Ga2BiSb (P-4m2) / mBEEF (remark: doubtful: the cell isn't fully relaxed) / formation energy referenced to the F-43m phases of GaSb and GaBi: 4.202 meV/atom